Crystal, System, Method, Remark, Result
gaseous SnCl2(thf), name: dichloro(tetrahydrofuran)tin, r2SCAN-D4//ωB97X-D3(BJ), not checked against measurements, "vertical ionization energy 8.88 eV; adiabatic ionisation energy 8.39 eV; electron affinity (adiabatic, anion in loosely held pieces) 1.10 eV; vertical detachment energy of the anion (weakly bound fragments) 1.99 eV"
gaseous Co(SiCl3)(CO)2, name: dicarbonyl(trichlorosilyl)cobalt, r2SCAN-D4//ωB97X-D3(BJ), not checked against measurements; a ground state's spin is unsure, vertical ionization energy 8.32 eV; adiabatic ionisation energy 7.18 eV; vertical electron affinity 1.86 eV; adiabatic EA 2.93 eV
gaseous RuMeCl2, name: dichloro(methyl)ruthenium, r2SCAN-D4//ωB97X-D3(BJ), not checked against measurements, vertical ionization energy 8.89 eV; vertical electron affinity 2.19 eV; adiabatic EA 2.32 eV; first VDE of the corresponding monoanion 2.45 eV
gaseous Si(OMe)2(OEt), name: ethoxodimethoxosilicon, PBE0-D3(BJ)//ωB97X-D3(BJ), not checked against measurements, vertical ionization energy 7.59 eV; adiabatic ionisation energy 6.07 eV; vertical electron affinity 0.41 eV; adiabatic EA 1.31 eV; first VDE of the corresponding monoanion 2.18 eV
gaseous BH2(NEtMe), name: (ethylmethylamino)borane, CCSD(T)//ωB97X-D3(BJ), -, vertical ionization energy 9.61 eV
gaseous Zn(allyl)Me, name: (allyl)(methyl)zinc, ωB97M-V//ωB97X-D3(BJ), not checked against measurements, vertical ionization energy 8.34 eV; adiabatic ionisation energy 7.83 eV